First-principles data

Q: What does PET-OMat-S (machine-learned potential) give for LaMnSb2 (space group P4/nmm)?
A: The E_f is -0.62 eV atom⁻¹.

Q: What does HISS give for UAu2 (space group P6/mmm) (remark: not the ground state; doubtful: it relaxed to a cell whose proportions differ from the given one's by over 8%; without LO-TO splitting)?
A: The top zone-centre optical mode is 151 1/cm.